Y3Al (P63/mmc, #194); r2SCAN meta-GGA; interband ε2 at 3 eV 11; interband ε2 at 5 eV 6.8
YCrF6 (C2/m, #12); r²SCAN+U+rVV10 (remark: elastically unstable); 44 component of the elastic stiffness tensor in Voigt notation 13.8 GPa; 55 component of the elastic stiffness tensor in Voigt notation 108 GPa; 66 component of the elastic stiffness tensor in Voigt notation 8.0 GPa; 15 component of the elastic stiffness tensor in Voigt notation -19.3 GPa; 25 component of the elastic stiffness tensor in Voigt notation 33.5 GPa; 35 component of the elastic stiffness tensor in Voigt notation 4.1 GPa